Q: What does r2SCAN+rVV10 give for the reaction Si-O-H* + SiH(NMe2)3 → Si-O-SiH(NMe2)2* + HNMe2 (next cycle's ligand exchange; following O-H* + SiCl4 → O-SiCl3* + HCl and then O-SiCl3* + H2O → O-SiCl2(OH)* + HCl and then O-SiCl2(OH)* + H2O → O-SiCl(OH)2* + HCl and then O-SiCl(OH)2* + H2O → O-Si(OH)3* + HCl; the grafted Si is bonded to one O of the surface) on low-cristobalite SiO₂(101) carrying 4.9 single (Q³) SiOH groups per 100 Å² (in-plane supercell area of 1.63 nm²) (remark: not checked against measurements)?
A: The reactant adsorption energy (negative if bound) is -1.20 eV, the final-state energy with the by-product desorbed, referenced to the isolated reactants is -0.96 eV, the E(separated products) − E(separated reactants) at the best site found is -1.17 eV, the reaction energy ΔE from non-interacting reactants to adsorbed products, desorption not included is -1.25 eV and the E_des of the gas-phase product is 0.29 eV.

Task: estimate the HSE06-D3(BJ)//r2SCAN+rVV10 with a ωB97M-V cluster correction result for the reaction O-H* + Zr(NMe2)4 → O-Zr(NMe2)3* + HNMe2 (first ligand exchange) on Ge(100)-(2×1):OH,H with one OH and one H per dimer and the OH groups aligned along one side of the row (A = 1.28 nm² per surface cell) (remark: not checked against measurements).
Answer: adsorption energy before reaction (negative if bound) -1.39 eV, energy change on going from the separated reactants to the separated products -1.47 eV, product-complex energy relative to the separated reactants (products adsorbed, not yet desorbed) -2.46 eV and desorption energy of the gas-phase product 0.98 eV